DFT results

At the N12 level, Si substituting for Ge in ZrCuGe (space group I4/mmm) (1 in 10) shows a DOS within ~0.4 eV of EF of 0.339 states/eV per atom.

According to GGA-PBEsol, a slab cut parallel to the (101) plane of CuNb2 (slab thickness of about 8 Å) has a WF of 4.25 eV.

According to MACE-MPA-0 (machine-learned potential), tetragonal RhMo2V3 (space group P4/mmm) has a modulus of rigidity (Hill average) of 76.03 GPa, a Young's modulus (Voigt–Reuss–Hill average) of 207.3 GPa, a c11 of 384.2 GPa, a c12 of 187.7 GPa, a c13 of 175.8 GPa and a c33 of 423.9 GPa.

At the HSE level, the (10-10) facet of hexagonal Ga3Pt2Sc3 (space group P-62m) (12.2 Å thin film) shows a WF of 3.60 eV.

According to PET-OMAD-S (machine-learned potential), tetragonal Ag2SrTe2 (space group I4/mmm) has a heat of formation of -0.66 eV atom⁻¹.

According to r²SCAN, the (11-20) facet of rhombohedral CuO2Br (space group R-3m) (4.7 Å thin film) has a net magnetic moment μ of 0.19 Bohr magnetons per atom.

According to PET-OMat-S (machine-learned potential), Y6GaSb2 (space group P-62m) has a softest optical mode frequency at q = 0 (negative if unstable) of 69.69 cm⁻¹.

According to optPBE-vdW, trigonal Al3Ru6NbTi2 (space group P-3m1) (remark: doubtful: it includes the strain energy of another functional's geometry) has a heat of formation of -0.72 eV atom⁻¹.

According to GGA-PBEsol, a silicon substitutional on germanium (7-fold site) in tetragonal Ni2ZrGe3 (space group I4/mmm) (1 of 12 replaced) has a substitutional energy of -0.34 eV.

According to r²SCAN, neutral titanium on the tantalum site in tetragonal TaTiHf2N (space group P4/mmm) (30-atom simulation cell) has a DOS within ~0.4 eV of EF of 0.702 states/eV per atom.

At the OFR2 level, Ti4Cu3O12 (space group Im-3) shows a DOS within ~0.4 eV of EF of 0.298 states/eV per atom.

According to r2SCAN+D3(BJ), an atomically thin sheet of monoclinic VMoTe4 (space group Cm) (1L nanosheet) has an energy of cleavage of 0.54 J/m^2.